Q: What does r2SCAN+D3(BJ) give for an isolated sheet of C2CuF6O6S2 [No. 2] (2 monolayers)?
A: The hole mass (harmonic mean over directions) is 2.668 m_e and the largest spin moment on one atom is 0.756 μB.